Simulation summary

wurtzite CdSe in P63mc, Hf on Cd's site / r2SCAN+rVV10 with HSE06 band edges + a hydrogenic model with r2SCAN's band mass (remark: spin-orbit coupling matters here, and is left out; less sure for a partly filled d or f shell) / (+2/+1) defect level above the top of the valence band: 1.52 eV / (+2/+1) defect level below the bottom of the conduction band: 0.07 eV / (+1/0) defect level above the top of the valence band: 1.57 eV / (+1/0) defect level below the bottom of the conduction band: 0.02 eV
HfZrO4 in Cmmm, Pb on Zr's site / r2SCAN with HSE06 band edges (remark: spin-orbit coupling matters here, and is left out; the host's gap may be too narrow) / (0/-2) defect level above the top of the valence band: 2.90 eV / (0/-2) defect level below the bottom of the conduction band: 2.40 eV
bixbyite In2O3 in Ia-3, H on O's site / DD-RSH-CAM + a hydrogenic model with r2SCAN's band mass (remark: the host's gap may be too wide; this method missed its lab check) / (+1/0) defect level above the top of the valence band: 3.65 eV / (+1/0) defect level below the bottom of the conduction band: 0.03 eV
β-Si3N4, B_N, Wyckoff 2c, CN = 3 (Si), d_avg = 1.73 Å / DD-RSH-CAM / (+2/+1) defect level above the top of the valence band: 0.89 eV / (+2/+1) defect level below the bottom of the conduction band: 6.00 eV / (+1/0) defect level above the top of the valence band: 1.44 eV / (+1/0) defect level below the bottom of the conduction band: 5.45 eV / (0/-1) defect level above the top of the valence band: 4.33 eV / (0/-1) defect level below the bottom of the conduction band: 2.55 eV
α-Al2O3 in R-3c, vacancy of O, in its lowest form at each charge / HSE06 (remark: not checked against measurements) / (+2/+1) defect level above the top of the valence band: 3.46 eV / pressure dependence of the (+2/+1) level above EV, d(ET − EV)/dP: -19 meV/GPa / d[EC − ε(+2/+1)]/dP: 71 meV/GPa
3C-SiC, V_Si, total magnetic moment 1 μB for q = +1 and 0 μB for q = 0 / r²SCAN (remark: the same atoms are lower as another defect; may be a broken-symmetry spin state; the spin is unsure; one charge would lose its carrier to a band; depends on the cell's size; this method missed its lab check) / (+1/0) defect level above the top of the valence band: -0.09 eV / (+1/0) defect level below the bottom of the conduction band: 1.82 eV
m-HfO2, H_i–H_i center, total magnetic moment 0 μB for q = 0 and 1 μB for q = -1 / DD-r2SCAN (remark: one charge is never the lowest (negative U)) / (0/-1) defect level above the top of the valence band: 6.04 eV / (0/-1) defect level below the bottom of the conduction band: 0.54 eV
V atom in place of Mo in an isolated MoS2 monolayer (2H polytype) with both in-plane lattice constants expanded by 4% / rev-vdW-DF2 (remark: depends on the cell's size; such values missed their lab check) / (+1/0) defect level above the top of the valence band: -0.25 eV / (+1/0) defect level below the bottom of the conduction band: 1.16 eV / (+1/0) charge transition level relative to the vacuum level: -6.19 eV
diamond cubic Si, In_Si–V_Si center, total magnetic moment 1 μB for q = 0 and 2 μB for q = -1 / DD-r2SCAN (remark: it has rearranged away from the named sites; the spin is unsure) / (0/-1) defect level above the top of the valence band: 0.57 eV / (0/-1) defect level below the bottom of the conduction band: 0.57 eV
N_ad on free-standing ML 2H-WS2 / rev-vdW-DF2 (remark: the same atoms are lower as another defect; such values missed their lab check) / (+1/0) defect level above the top of the valence band: 0.29 eV / (+1/0) defect level below the bottom of the conduction band: 1.57 eV / (+1/0) charge transition level relative to the vacuum level: -5.63 eV / (0/-1) defect level above the top of the valence band: 1.13 eV / (0/-1) defect level below the bottom of the conduction band: 0.74 eV / (0/-1) charge transition level relative to the vacuum level: -4.80 eV
zinc blende BN, B_i, most favourable atomic arrangement for each defect charge / HSE06 (remark: not checked against measurements) / (+3/+1) defect level above the top of the valence band: 2.11 eV / pressure dependence of the (+3/+1) level above EV, d(ET − EV)/dP: 9 meV/GPa / d[EC − ε(+3/+1)]/dP: -6 meV/GPa
monoclinic ZrO2 in P21/c, vacancy of O, on the O site with 4 Zr neighbours at a mean 2.21 Å, net spin 1 μB at charge +1 and 0 μB at charge 0, in a metastable form at charge +1 / HSE06 / (+1/0) defect level above the top of the valence band: 3.69 eV / (+1/0) defect level below the bottom of the conduction band: 1.60 eV
InGaZnO4 in P2/m, monoclinic, Si_Ga–V_O center, ordered-cation model, O site with local environment Ga×1, In×3, mean 2.15 Å, N↑ − N↓ equivalent to 0 μB at q = +3 and 1 μB at q = +2 / HSE06 (remark: one charge is never the lowest (negative U); the pair isn't bound at some charges) / (+3/+2) defect level above the top of the valence band: 2.71 eV / (+3/+2) defect level below the bottom of the conduction band: 0.31 eV
Se-site Br in free-standing 2H-WSe2 single layer / rev-vdW-DF2 (remark: such values missed their lab check) / (+1/0) defect level above the top of the valence band: 1.06 eV / (+1/0) defect level below the bottom of the conduction band: 0.54 eV / (+1/0) charge transition level relative to the vacuum level: -4.26 eV / (0/-1) defect level above the top of the valence band: 1.52 eV / (0/-1) defect level below the bottom of the conduction band: 0.08 eV / (0/-1) charge transition level relative to the vacuum level: -3.79 eV